First-principles data

compound	case	method	CBM depth below vacuum [eV]
tin monoxide (SnO)	two-dimensional (2D) nanosheet, ε = +3% along the shortest lattice translation, zero transverse strain	HSE06@PBE	2.12